Simulation summary

r²SCAN predicts that LaFeC2 (space group Cc) has a mean distance from the La site to its 14 nearest neighbours of 2.930 Å.